Calculated properties

Crystal & Symmetry & Method & Temperature of the first symmetry change of the time-averaged structure in molecular dynamics with a DFT-corrected potential [K] \\
\hline
CrAlF6 & Fm-3m & PET-OMat corrected by r2SCAN, by heating in classical dynamics & 75 \\
CrErF6 & Fm-3m & PET-OMat corrected by r2SCAN, by heating in classical dynamics & 125 \\
GdAlF6 & Fm-3m & PET-OMat corrected by r2SCAN, by heating in classical dynamics & 175 \\